Simulation summary

Task: estimate the rev-vdW-DF2 with HSE06 band edges result for Br on O's site in wurtzite BeO (P63mc) (with the pure elements as reservoirs) (remark: not converged with the cell's size; not checked against measurements).
Answer: defect formation energy E^f for a mid-gap Fermi level 8.86 eV and thermodynamically stable charge state at E_F = E_VBM + E_g/2 1 e

Task: estimate the DFT-r2SCAN result for an O atom (bonded to 3 Ga; 2.74 Å from the defect) at interstitial H (charge -1; as a hydroxyl; nearest metals Ga at 2.4 Å, Ga at 2.6 Å, Ga at 3.0 Å, Ga at 3.4 Å and Ga at 3.4 Å) in Ga2O3 in the amorphous phase (remark: such values missed their lab check; a learned potential made the glass; metals trap two of the electrons; includes a lasting rearrangement of the glass).
Answer: ¹⁷O quadrupolar coupling constant C_Q 5.66 MHz and quadrupolar asymmetry parameter η_Q 0.11

Q: What does r2SCAN with a full core hole give for an O atom (of a hydroxyl; neighbours Ga at 1.85 Å (which has 4 O), Ga at 1.99 Å (5 O); H at 0.982 Å; 0.98 Å from the defect) at interstitial H (charge +1; as a hydroxyl; nearest metals Ga at 2.3 Å, Zn at 2.5 Å, Zn at 2.6 Å, Ga at 2.6 Å and Zn at 2.8 Å) in amorphous InGaZnO4 generated with a cooling rate of 270 K/ps (1 eV broadening, energy scale calibrated to ZnO's measured peak) (remark: not checked against measurements; a learned potential made the glass; includes a lasting rearrangement of the glass)?
A: The O K-edge XANES peak height (absolute cross section, peak 1 of 4) is 1.21 Mb, the oxygen K-edge photoabsorption cross section at peak 2 of 4 is 1.06 Mb, the O K-edge NEXAFS cross section at the 3rd of 4 maxima is 0.57 Mb and the O K-edge NEXAFS peak height (absolute cross section, 4th of 4 peaks) is 0.57 Mb.

Q: What does r2SCAN-D4//ωB97X-D3(BJ) give for the gas-phase dissociation MnCp(C2H4)(CO)2 → MnCp(C2H4)(CO) + CO (remark: not checked against measurements; the double hybrid and the other functionals disagree; a ground state's spin is unsure)?
A: The bond dissociation energy at 0 K is 1.89 eV.

Q: What does r2SCAN+rVV10 with HSE06 band edges give for interstitial Pt in Ge4Se3S (P-1) (an ordered alloy, with the pure elements as reservoirs) (remark: a lower state may be missing; not checked against measurements)?
A: The defect formation energy E^f for a mid-gap Fermi level is 0.17 eV and the thermodynamically stable charge state at E_F = E_VBM + E_g/2 is 0.00 e.

Q: What does G0W0@ωB97X-D3(BJ)//ωB97X-D3(BJ) give for gaseous TaFCl4 (name: tetrachlorofluorotantalum) (remark: not checked against measurements)?
A: The ionisation energy of occupied level 7, counted from the highest, degenerate levels grouped is 14.4 eV, the ionisation energy of occupied level 8, counted from the highest, degenerate levels grouped is 15.0 eV, the ionisation energy of occupied level 9, counted from the highest, degenerate levels grouped is 15.9 eV, the ionisation energy of occupied level 10, counted from the highest, degenerate levels grouped is 16.7 eV, the ionisation energy of occupied level 11, counted from the highest, degenerate levels grouped is 25.2 eV and the ionisation energy of occupied level 12, counted from the highest, degenerate levels grouped is 25.9 eV.

Task: estimate the rev-vdW-DF2 result for the activated complex for fluorine diffusion into the (110) face of CoAl terminated by aluminum and cobalt (the most weakly bound atom of an adsorbed layer of 4.4 F atoms/nm² (3 per cell), with the others left on the surface, between its most stable site on the surface and that up to 2.15 Å deep).
Answer: frequency ν of the softer of the two F vibrations perpendicular to the diffusion path, host held fixed 240 1/cm and upper transverse-mode frequency of fluorine in the rigid-lattice approximation 402 1/cm

Task: estimate the transition-state theory on HSE06-D3(BJ)//r2SCAN+rVV10 result for the reaction O-Si(OEt)3* + H2 → O-SiH(OEt)2* + EtOH (co-reactant's ligand exchange; following O-H* + Si(OEt)4 → O-Si(OEt)3* + EtOH; the grafted Si is bonded to one O of the surface) on α-cristobalite SiO2(101) with a single-silanol density of 4.9 nm⁻² (1.63 nm² cell) (remark: r2SCAN+rVV10 missed its lab check on barriers).
Answer: log10 of the barrier-crossing rate in s⁻¹ per vacant site from the gas phase at 100 °C and 1 Torr -23.9, log10 of the barrier-crossing rate in s⁻¹ per vacant site from the gas phase at 200 °C and 1 Torr -18.0, log10 of the barrier-crossing rate in s⁻¹ per vacant site from the gas phase at 300 °C and 1 Torr -14.2 and log10 of the barrier-crossing rate in s⁻¹ per vacant site from the gas phase at 400 °C and 1 Torr -11.5